DFT results

With PBE, we obtain for tetragonal ordered GeZr$_{0.5}$Ti$_{0.5}$O$_{3}$ (P4/mmm) a calculated lowest direct bandgap of 1.503 eV.

With PBEsol0, we obtain for tetragonal In$_{2}$GaN$_{3}$ (I4/mmm) a calculated lowest direct bandgap of 2.671 eV.

With HSE06@PBE, we obtain for monoclinic ordered Sn$_{0.5}$Ge$_{0.25}$Si$_{0.25}$O$_{2}$ (P2/m) (under biaxial strain of +1.5% in the (001) plane) a calculated lowest direct bandgap of 2.734 eV.

Calculations on orthorhombic CuAuClI (Pmm2) with vdW-DF-cx yield a calculated lowest direct bandgap of 0.198 eV.

Calculations on trigonal ordered In$_{0.375}$Ga$_{0.5}$Al$_{0.125}$S (P3m1) with HSE06@PBE yield a calculated lowest direct bandgap of 2.029 eV.

Calculations on trigonal ordered Sc$_{0.5}$Al$_{0.5}$N (P3m1) with AM05 yield a calculated lowest direct bandgap of 3.168 eV.

Calculations on orthorhombic Ba$_{2}$PdH$_{6}$ (Cmce) with HSE06@PBE yield a calculated lowest direct bandgap of 2.251 eV.

With PBE, we obtain for BaZrSn2O7 (Imma) (on the lattice of BaZrGe2O7) a calculated lowest direct bandgap of 3.063 eV.